{"compound": "ZrIrSi", "space_group": "#62", "system": "(001) face, terminated by Zr over Si", "method": "DFT (r2SCAN)", "outer atoms move out from slab middle (Zr) [Å]": -0.10}